First-principles data

Crystal & Space group & Method & Remark & Lowest zone-centre optic mode frequency (negative when imaginary) [cm⁻¹] \\
\hline
PdNiSi2 & P21/m, No. 11 & PET-OMat-S (machine-learned potential) & - & 116.1 \\
CoCuAl & I4mm, No. 107 & PET-OMat-S (machine-learned potential) & - & 197.0 \\
SrZrBi2 & R-3m, No. 166 & PET-OMat-S (machine-learned potential) & - & 81.45 \\
FeNi3B4 & Amm2, No. 38 & SevenNet-l3i5 (machine-learned potential) & doubtful: it relaxed to a cell whose proportions differ from the given one's by over 8% & 106.9 \\
Hf2TiC3 & I4/mmm, No. 139 & SevenNet-0 (machine-learned potential) & - & 112.0 \\
Ga5PAs2Sb2 & R3m & PBEsol & - & 35.72 \\
PtPdGeSi & Pmc21, No. 26 & PBEsol & - & 49.55 \\
Sn2GeSi & P3m1, No. 156 & PET-OMat-S (machine-learned potential) & - & 36.21 \\